formula; symmetry; system; method; remark; result
ZrTaC2; P4/nmm; (101) surface, 9.1 Å film; DFT-HSE06; -; theoretical bandgap 0.00 eV
Pt2Ta; -; film with its surfaces parallel to the (001) planes, about 10 Å thick, with Ag for the outermost Pt; DFT-r2SCAN; -; work function 4.92 eV
RbK2Cu3As2; R-3m; neutral Rb vacancy, 32-atom cell; DFT-PBEsol; -; "theoretical width of the largest electronic gap close to EF 1.065 eV; theoretical electronic gap between occupied and empty levels 0.000 eV"
(100)-oriented Cu2Ni5Ti surface; I4/mmm, tetragonal; 7.2 Å film; DFT-r2SCAN; -; "avg. NN distance rNN 2.430 angstrom; geometric slab thickness excluding atomic radii 5.400 angstrom; smallest interatomic separation 2.391 angstrom"
rocksalt MnN; -; substitutional Pb impurity at the Mn site, 1 in 16; SCAN+rVV10; not the ground state; "density of states N(E) averaged over approximately EF ± 0.4 eV 0.386 states/eV per atom; spin polarization near the Fermi level 35.88 %; largest local magnetic moment (spin contribution) 3.731 μB"
Ta2NbWSi8; P2/m; Hf substituting for Ta (site 2 of 2), 1 in 8; DFT-r2SCAN; doubtful; density of states N(E) averaged over approximately EF ± 0.4 eV 0.243 states/eV per atom
(101)-oriented GaBaSbF surface; P4/nmm, tetragonal; 8.3 Å film; optB88-vdW; -; theoretical direct band gap 0.749 eV
Sr3BaSb2O; I4mm, tetragonal; -; HISS; -; theoretical bandgap 1.60 eV
OsCs2Cl6; Fm-3m, cubic; neutral missing Cs atom, 36-atom cell; DFT-r2SCAN; -; "average outward breathing displacement of the defect's nearest neighbours 0.019 angstrom; greatest distance moved by any host atom 0.027 angstrom"
Co2IrHf2; P4/mbm, tetragonal; -; PET-OMat-S (machine-learned potential); -; bulk elastic modulus 184 GPa
Sc2CF2; P-3m1, trigonal; 2D slab, 4 layers; vdW-DF3-opt1; -; E_vac − E_VBM 5.11 eV
(111)-oriented Cd3Zr surface; Pm-3m, cubic; 15.0 Å film; DFT-HSE06; -; density of states N(E) averaged over approximately EF ± 0.2 eV 0.595 states/eV per atom
Nb7TaAsP7; P2, monoclinic; neutral missing Nb atom (site 3 of 5), 32-atom cell; HSE12s; -; density of states N(E) averaged over approximately EF ± 0.4 eV 0.325 states/eV per atom
SnInBr3; R3c, rhombohedral; substitutional Pb impurity at the In site, 1 in 6; DFT (LDA); doubtful: it includes the strain energy of another functional's geometry; ΔE_sub 0.89 eV
Tl2CrFeF6; I4/mmm; neutral F interstitial, 30-atom cell; DFT-PBEsol; -; greatest distance moved by any host atom 1.447 angstrom
Sn2ZnCdAs4; I-4, tetragonal; neutral missing Zn atom, 40-atom cell, from the pure elements; DFT (LDA); doubtful: it includes the strain energy of another functional's geometry; formation enthalpy 2.18 eV
CsHBr2; I4/mcm; -; vdW-DF3-opt2; -; bulk elastic modulus 13 GPa
Ta3Zr2C5; C2/m, monoclinic; -; DFT (LDA); -; density of states N(E) averaged over approximately EF ± 0.4 eV 0.283 states/eV per atom
Tl3AsO4; P63, hexagonal; -; DFT-HSE06; -; theoretical bandgap 3.54 eV
InGeTe3; P-31m; -; DFT (LDA); -; mean atomic volume 29.6 Å^3/atom
(10-10)-oriented BiGaTe2 surface; R-3m, rhombohedral; 3.8 Å film; DFT-r2SCAN; -; specific surface energy 0.38 J/m^2
(001)-oriented Au2RbPSe4 surface; I222, orthorhombic; 13.1 Å film; DFT-r2SCAN; -; E_vac − E_VBM 5.43 eV
PuSi; Pnma, orthorhombic; substitutional Ge impurity at the Si site, 6.25% Ge; DFT-PBEsol; -; "density of states N(E) averaged over approximately EF ± 0.4 eV 2.734 states/eV per atom; spin polarization near the Fermi level 81.94 %; total spin magnetic moment of the cell 92.02 μB; largest local magnetic moment (spin contribution) 4.949 μB"
(110)-oriented AlTi3O surface; Cmcm, orthorhombic; 5.8 Å film; r²SCAN+D3(BJ); -; work function 3.57 eV